PBE0-D3(BJ)//ωB97X-D3(BJ) predicts that the oxidative addition reaction Pt(CH2CHCH2)2 + H2 → PtH2(CH2CHCH2)2 in the gas phase (remark: the same calculation in ωB97M-V missed its lab check on transition metals' reaction enthalpies) has a reaction enthalpy at 298 K of 30.5 kJ/mol. PBE0-D3(BJ)/SMD//B3LYP-D4 gives the aqueous cleavage of the Si-N bond of Si(NH2)3-NHSi(NH2)3 (a cluster model of silicon nitride) by acid hydrolysis with H3O⁺ (3 further explicit waters, etchant at 1 mol/L, associative path) (remark: this method missed its lab check) a Gibbs energy of the fourth intermediate relative to the separated reactants (adduct, 25 °C) of -40.4 kJ/mol, a Gibbs energy of the fifth intermediate relative to the separated reactants (adduct, 25 °C) of -71.6 kJ/mol, a Gibbs energy of the sixth transition state relative to the separated reactants (Si-N breaks, 25 °C) of -44.0 kJ/mol and a Gibbs energy of the product complex relative to the separated reactants (25 °C) of -135.2 kJ/mol. harmonic transition-state theory on RPBE//rev-vdW-DF2 predicts that the reaction AlH2(acac)* → AlH2* + acac* on Ir(111) (acac: acetylacetonate) (remark: the path may rise further; the barrier may be far too high, as the path may not begin at the reactant's lowest pose; only an estimate, as no saddle converged) has a log10 of the reaction probability per collision from the gas (300 °C) of -20.0. optB88-vdW//rev-vdW-DF2 predicts that MoOF3 adsorbed on Mo(110) (remark: the same calculation in rev-vdW-DF2 missed its lab check) has an adsorption energy (negative if bound) of -4.27 eV and a formation energy (against Mo(s), HF(g), H2O(g) and H2(g)) of -4.57 eV. RPBE on r2SCAN geometries predicts that Ag_Cu in a-Cu50Ta50 (mean of the per-site values) (remark: the same calculation in r2SCAN missed its lab check; a learned potential made the glass; only 2 sites gave a value; sites were chosen for an easy hop of the host's atom) has an activation energy of the vacancy hop relative to Cu's own (barrier difference less binding) of -0.35 eV. transition-state theory on r2SCAN+rVV10 predicts that the reaction N-H* + GaMe3 → N-GaMe2* + CH4 (first ligand exchange) on Si(100)-2×1 surface with one NH2 and one H per dimer and all NH2 groups aligned on one side of the row (calculated in a cell of 1.18 square nanometers) (remark: this method missed its lab check on barriers) has a log10 of the rate constant of crossing the barrier in s⁻¹ (from the adsorbed state, 300 °C) of 4.0 and a log10 of the rate constant of crossing the barrier in s⁻¹ (from the adsorbed state, 400 °C) of 5.5. r2SCAN+rVV10 + harmonic transition-state theory on rescaled r2SCAN geometries and vibrations gives interstitial F (F_i) diffusion in orthorhombic NiSi in Pnma (F kicks out Si and occupies its site en route, parallel to [010], the direction of fastest transport, in 1 bar HF + 1 bar H2, dilute-solution approximation, ignoring compound precipitation) (remark: not checked against measurements) a log10 of the permeability in atoms/(m s) (100 °C) of -35.7, a log10 of the permeability in atoms/(m s) (400 °C) of -11.8 and a log10 of the permeability in atoms/(m s) (800 °C) of -0.6. r2SCAN+rVV10 gives the reaction O-H* + SiH2(NHtBu)2 → O-SiH(NHtBu)2* + H2 (first ligand exchange) on α-cristobalite SiO2(101) with 4.9 single silanols per nm² (1.63 nm² cell) (remark: charges from the smooth valence density) a Bader charge of the reacting O atom at the transition state of -1.52 e and a Bader charge of the reacting Si atom at the transition state of 2.95 e.